DFT results

1. bilayer of a-Al2O3 on top of a-SiO2, O atom (bonded to 3 Si at 1.70 to 1.81 Å; 3.6 Å from the defect's centre; 3.6 Å into the amorphous SiO2 from the interface) at an O vacancy (charge +2; 2.9 Å into the amorphous SiO2 from the interface) in a stack: r2SCAN ΔSCF on HSE06 geometries (remark: atoms' shifts narrowly missed their lab check; one small model of the interface) O 1s chemical shift relative to the same atom in the absence of the defect 3.36 eV
2. [Ag(C2O4)(OH)]2− in water, linear, singlet, ligand bound by 1 carboxyl O; ligand, in any protonation state: oxalate: B3LYP-D4/C-PCM with no outer waters r(Ag–O_carboxyl) 2.131 Å, Ag–OH distance 2.082 Å
3. Y-doped tetragonal (P42/nmc) Hf0.25Zr0.75O2 with Y on 6.25% of cation sites and compensating vacancies on 1.56% of O sites, fully relaxed Zr23Hf7Y2O63 supercell, one special quasi-random structure: DFT (PBEsol) (remark: the same calculation in r2SCAN+rVV10 missed its lab check) average low-frequency dielectric constant at constant strain 47.3, smallest principal value of εr^S (static) 22.4, ε2^S (static, ε1^S ≤ ε2^S ≤ ε3^S, principal values) 57.0, ε_max^S (static, largest principal value) 62.6
4. amorphous In-Zn oxide (In:Zn = 1:1), In atom (neighbours O at 2.11, 2.12, 2.15 and 2.15 Å; H at 1.88 Å; nearest metal In at 3.19 Å; 1.88 Å from the defect) at interstitial H (charge -1; as H on metal; nearest metals In at 1.9 Å, In at 2.0 Å, In at 2.6 Å, In at 3.2 Å and In at 3.5 Å): LAK on r2SCAN geometries (remark: such values missed their lab check, which had only other elements; a learned potential made the glass; usually not the lowest form at this charge) ¹¹⁵In nuclear quadrupole coupling constant (C_Q) 184 MHz, asymmetry parameter of the nuclear quadrupole interaction 0.15
5. supported cluster of 2 tantalum atoms on bare β-Si3N4(0001), non-reacted adsorption configuration: rev-vdW-DF2 (remark: the same calculation in r2SCAN+rVV10 missed its lab check; an atom lies within the surface; the surface is metastable, as it has a lower form; the flat form isn't level) energy of the heaped or upright form relative to the flat-lying form 0.19 eV
6. a-InGaZnO (In:Ga:Zn = 1:4:1), O atom (bonded to 1 In and 2 Ga; 2.59 Å from the defect) at an O vacancy holding one H (charge -1; as H on metal; the missing O was bonded to 1 In and 2 Ga; nearest metals In at 1.8 Å, Ga at 1.8 Å, Ga at 2.4 Å, Ga at 3.2 Å and Ga at 3.3 Å): DFT (r2SCAN) (remark: not checked against measurements; a learned potential made the glass; metals trap two of the electrons, and in HSE06 such forms are almost never as stable as charge +1; without the cell's charged background, about 0.2 eV higher per unit of positive charge; with the core hole its sign may differ) initial-state chemical shift of the O 1s binding energy from its mean in the defect-free film 0.27 eV, initial-state O 1s core-level shift (CLS) from the same atom's binding energy in the pristine structure -0.27 eV
7. α-quartz SiO2(10-10) with 7.6 vicinal silanols per nm², recoil ejection of Si(OH) from the surface, single 26.13 eV recoil event, entire Si(OH) fragment knocked perpendicularly away from the surface, initially held by 3 Si–O bonds with its Si atom 1.35 Å lower than the highest atom, lateral cell area 1.31 nm², 0 K: r2SCAN molecular dynamics increase in potential energy at t = 60.38 fs 17.32 eV, increase in potential energy at t = 92.8 fs 20.18 eV, increase in potential energy at t = 125.58 fs 18.18 eV, increase in potential energy at t = 152.47 fs 18.53 eV
8. decomposition of chemisorbed or physisorbed CH3N to surface-bound CH2N and H on Al/Ru-terminated RuAl(110): rev-vdW-DF2 (remark: not checked against measurements) ΔE_rxn (species adsorbed separately) -0.25 eV
9. hydroxylated monoclinic ZrO2(001), with 7.5 bridging OH per nm², after replacing 7.5 OH per nm² by Br, removal of one surface atom as ZrBr4(g), cell area 1.07 nm²: RPBE//r2SCAN+rVV10 (remark: not checked against measurements; an upper bound) energy of removal at the most favourable site found, using surface ligands where any are needed -0.98 eV
10. (2×1) Si(100) with one chlorine atom chemisorbed on each atom of the surface dimers, etch step (*Si)2(*SiCl)SiCl + CF3(g) → (*Si)(*SiCl)SiCl(CF3) + *Si• (CF3• breaking the Si-Si back bond), in-plane cell area of 1.18 nm²: r2SCAN+rVV10 (remark: so low a frequency is only rough) ν_imag(TS) (lower bound) 159 cm-1
11. In_Si defect near the interface between amorphous SiO2 and the amorphous InGaZnO4 beneath it, within a-SiO2, 2.1 Å beyond interface 1, first shell of 4 O: hybrid DFT (HSE06) (remark: one site in one model) total spin magnetisation in charge state 0 1 μ_B, d(In–O), shortest bond of the In atom, q = 0 1.943 Å, IAO charge on the indium atom (q = 0) 1.32 e, peak single-atom spin from Hirshfeld population analysis, on O, in the 0 charge state 0.89 μ_B
12. isolated Cr adatom on single-layer hexagonal BN: transition-state theory on PBEsol (remark: the same calculation in r2SCAN+rVV10 missed its lab check on barriers; the search for paths was incomplete; a saddle lies slightly off the traced path; the prefactor is assumed, and may be tenfold off; only a scale, as the barrier is under 3 kT) hop frequency per pathway in the easiest direction at 25 °C 2e+12 s⁻¹, hop frequency per pathway in the easiest direction at 100 °C 3.2e+12 s⁻¹, hop frequency per pathway in the easiest direction at 250 °C 5.7e+12 s⁻¹, hop frequency per pathway in the easiest direction at 400 °C 8.5e+12 s⁻¹
13. amorphous Ga-Zn oxide (Ga:Zn = 1:2), Zn atom (bonded to 3 O; to 4 O without the defect; 2.66 Å from the defect) at an O vacancy holding one H (charge +1; as H on metal; the missing O was bonded to 4 Zn; nearest metals Zn at 1.7 Å, Zn at 2.0 Å, Zn at 2.2 Å, Zn at 2.7 Å and Zn at 3.2 Å): DFT (r2SCAN) (remark: not checked against measurements; a learned potential made the glass; without the cell's charged background, about 0.2 eV higher per unit of positive charge; with the core hole its sign may differ) initial-state chemical shift of the Zn 1s binding energy from its mean in the defect-free film 0.84 eV, initial-state Zn 1s core-level shift (CLS) from the same atom's binding energy in the pristine structure 0.65 eV
14. hafnon (hafnium(IV) silicate), manganese at an interstitial site: DD-RSH-CAM distance between Mn and its nearest neighbor O in the +4 charge state 1.83 Å, distance between Mn and its nearest neighbor O in the +3 charge state 1.83 Å, distance between Mn and its nearest neighbor O in the +2 charge state 1.96 Å, distance between Mn and its nearest neighbor O in the +1 charge state 2.00 Å, distance between Mn and its nearest neighbor O in the 0 charge state 2.03 Å, distance between Mn and its nearest neighbor O in the -1 charge state 2.05 Å
15. wurtzite GaN (P63mc), Fe on Ga's site next to a vacancy of N, net spin 5 μB at charge +1 and 4 μB at charge 0: r2SCAN + one-dimensional multiphonon theory with HSE06 coupling (remark: the carrier changes its orbital on the way; from an extrapolated curve; other routes probably dominate; such values missed their lab check badly, and real capture can be far faster) electron trapping cross-section at 300 K, direct multiphonon mechanism, trap charge +1 before capture 1e-16 cm²
16. 2H-MoS2 (space group P63/mmc) with Zr replacing 4.17% of the Mo atoms (7.7×10²⁰ cm⁻³), bulk layered structure, periodically repeated neutral impurities, r2SCAN+rVV10 lattice of the pure host, spin-orbit coupling not included: LAK on r2SCAN+rVV10 geometries (remark: not checked against measurements; its carriers just fill a band of the ordered array, and might be free in a random alloy) change in energy on doping of the lowest level arising from the conduction band edge splitting -0.030 eV, spectral weight of the lowest level of the split conduction band edge 24 %, conduction band edge shift ΔEc on doping (second-lowest split level) 0.031 eV, unfolded spectral weight of the second-lowest component of the split conduction band minimum 34 %, shift ΔE of the third-lowest CBM-derived level upon doping 0.088 eV, spectral weight of the third-lowest level into which the conduction band edge splits 36 %
17. β-gallium sesquioxide (C2/m), sulfur-on-oxygen substitution next to a sulfur-on-oxygen substitution, charge +1, spin 1/2, on the O site with 3 Ga at a mean 1.91 Å and the O site with 3 Ga at a mean 1.91 Å, about Ci symmetry, nucleus: Ga with 5 O at 1.91 to 2.12 Å and 1 S at 2.31 Å, 2.31 Å from the atom with the most spin, mean of 2 alike: hybrid DFT (HSE06) (remark: this charge is never the stable one; the isotropic part lacks core polarization) ⁶⁹Ga principal hyperfine coupling constant (smallest in magnitude) -30.8 MHz, ⁶⁹Ga A-tensor eigenvalue of intermediate magnitude -32.7 MHz, ⁶⁹Ga A-tensor eigenvalue of largest magnitude -34.5 MHz
18. a-Ga-Zn-O (cation ratio Ga:Zn = 2:1), O atom (bonded to 2 Ga and 2 Zn at 1.89 to 2.25 Å), quenched sample no. 6, free of defects: LAK on r2SCAN geometries (remark: such values missed their lab check; a learned potential made the glass) oxygen-17 quadrupolar coupling C_Q 2.62 MHz
19. the reaction CHCHCCH(O)CH2CH2CCH* + O* → CHCHCCH(O)CH2CH2CC* + OH* on Rh(100): rev-vdW-DF2 TS C···H distance (bond cleavage) 1.34 Å, dTS(H-O), forming bond 1.31 Å, imaginary frequency of the transition state (magnitude, rigid slab) 1526 cm-1, net Bader charge on the adsorbate in the activated complex -1.66 e, zero-point energy correction to the forward activation energy -0.10 eV
20. inward migration of O at the CoSi2(111) surface with Si termination, most weakly bound atom of a 10.1 atoms/nm² O adlayer (5 per cell), the rest remaining adsorbed, from its most stable subsurface site within 2.58 Å of the surface to its most stable site at a depth of 2.58–5.16 Å: RPBE on rescaled rev-vdW-DF2 geometries (remark: not checked against measurements; the thin clean slab is slightly more stable with its upper planes slid; the layer reconstructs the surface, and other reconstructions may be lower; metastable, as a structure with a displaced host atom lies over 1 eV lower; the saddle leads to a state with a displaced host atom; not the effective barrier, as the route passes a lower minimum that would trap the atom) transition-state energy relative to the initial state, excluding zero-point energy 0.80 eV
21. bare Co(0001), ordered monolayer of the carboxylic acid C13H10O2 (R-COOH → RCOO* + ½ H2, R = biphenyl-4-yl), 3.81 molecules per nm², 2 per cell: rev-vdW-DF2 (remark: not checked against measurements; uncertain by about 0.2 μB) change in spin moment of the ferromagnetic slab upon adsorption -0.1 μB per molecule
22. Cu diffusion along the coincidence interface of Ru(0001) with β-Si3N4(0001), matched at 25:3 surface cells, rotated by 30°, Si3N4 strained by 2.6% and 2.6%: DFT (PBEsol) (remark: the same calculation in r2SCAN missed its lab check; an idealized interface) Q ∥ [2-1-10] (incl. any defect formation) 3.19 eV, Q ∥ [01-10] (incl. any defect formation) 3.19 eV, activation energy in the easiest direction minus the bulk value -1.84 eV, lowest grain-boundary diffusion activation energy relative to bulk, including the segregation energy -2.79 eV
23. Cl substituting for Si at the coincidence interface of Pnma NiSi(010) with Ta-terminated WC-type TaN(0001), one impurity atom per 1.42 nm², near-coincidence match of 5:19 surface cells, in-plane rotation 7.4°, misfit accommodated by straining TaN 3.5% and -3%: DFT (r2SCAN) (remark: not checked against measurements; an idealized interface, with no sites tried inside the TaN; the host has moments that may be an artifact; the conductor would break within itself first) energy to move a solute from a substitutional site in bulk NiSi to the NiSi fracture surface (negative if bound) -4.35 eV
24. CH2OH on the (110) surface of molybdenum precovered with 2.9 (CH3)3CN species per nm², A = 1.75 nm²: RPBE//rev-vdW-DF2 (remark: the same calculation in rev-vdW-DF2 missed its lab check on clean surfaces) ΔEf (vs. CH4(g), H2O(g), H2(g)) 1.99 eV